Calculated properties

compound, symmetry, method, G-modulus [GPa], modulus of elasticity in tension [GPa]
Mn3Fe3Si2P, P-62m, DFT (r2SCAN), 109, 272
Hf2BBi2, R-3m, DFT (r2SCAN), 20, 51
Zr₇W₂Ge₂C₈, P6₃/mmc, DFT-LDA, 129, 326
RbCuHfSeS₂, Cmcm, DFT (r2SCAN), 18, 47
AgMg₂AlTe₄, I4̄2m, r2SCAN+rVV10, 14, 39
Ni₂CuZn, P4/mmm, DFT (r2SCAN), 68, 182
ZrPtSn, F-43m, DFT (r2SCAN), 71, 182
holmium(III) arsenate, I4₁/a, r2SCAN+rVV10, 84, 218